DFT results

Compound & Space group & System & Theory & Remark & Electron effective mass [m_e] & measured \\
\hline
indium(III) oxide & Cmc21, no. 36 & -1.5% biaxial strain in the (001) plane & HSE06 & - & 0.31 & unstrained In2O3 (Ia-3): electron mass = 0.3 m_e (crystalline) \\
r-BN & R3m & +1.5% shear strain between [1-100] and [11-20] & vdW-DF-C09 & - & 0.50 & - \\
Al2BaBi2O7 & R32, no. 155 & - & PBEsol+D3(BJ) & - & 0.85 & - \\
GaMgSScSe2Te & P1, no. 1 & on the lattice of MgGaAlSe2STe & HSE06 & - & 0.54 & - \\
CsHgN3O6 & R3, no. 146 & -3% biaxial strain in the (0001) plane & r2SCAN & doubtful: two programs disagree under PBEsol & 0.48 & - \\
Al3Ga3S6TeSe2 & Cm & +3% biaxial strain in the (001) plane & BLYP+D3(BJ) & doubtful & 0.29 & - \\
PbNb6O16 & Amm2 & - & r2SCAN & - & 0.62 & - \\
C20H8N2S4 & P21, no. 4 & at 1.5 GPa & HSE12 & - & 7.11 & - \\
C10H4N2S2 & P-1 & at 4 GPa & LDA & - & 1.55 & - \\
GeMn2F6 & P-31m & - & r2SCAN & - & 0.76 & - \\
tetragonal calcium titanium oxide & I4/mcm, no. 140 & - & vdW-DF-C09 & doubtful & 0.75 & - \\
CaHPZn & P63mc, no. 186 & - & MS-B86bl & - & 0.40 & - \\
Ta4Ir5P5 & I-4 & at 6 GPa & r2SCAN & doubtful & 0.50 & - \\
BGaN2 & P-4m2, no. 115 & +2% uniaxial strain along [110], other dimensions held & LDA & doubtful: the result may have an error that comes from the set-up or the analysis & 0.46 & - \\
CaCl6Mn & R-3, no. 148 & - & SCAN+rVV10 & - & 2.78 & - \\
HLaS & P-6m2, no. 187 & - & PBEsol+D3(BJ) & - & 0.38 & - \\